Calculated properties

When Se5S3 (P1) is calculated with OFR2 (remark: doubtful: it includes the strain energy of another functional's geometry), the energy of mixing from S and Se in the C2221 structure is 23.96 meV/atom.